DFT results

When aqueous [Hf(C6H5O3)(OH)5]²⁻ (octahedral, singlet, ligand bound by 1 phenolic O; ligand, in any protonation state: maltolate) is calculated with ωB97M-V/SMD//B3LYP-D4 with 12 explicit outer waters, the summed IAO partial charge of the outer waters is -0.73 e.